Q: What does GGA-PBE give for TiVC2 (R-3m, rhombohedral) (ε_biax = +2% in the (11-20) plane)?
A: The volume is 10 Å³ per atom.